{"compound": "TiVGe2Si2", "space_group": "F222", "system": "(110) surface, 4.2 Å film", "method": "DFT (PBE)", "surface energy [J m⁻²]": 1.26}
{"compound": "copper gallium telluride", "space_group": "R3m", "system": "palladium-for-copper substitution (Pd_Cu), 1 in 7", "method": "DFT (PBE)", "remark": "doubtful: it includes the strain energy of another functional's geometry", "substitution energy E_sub [eV]": 0.11}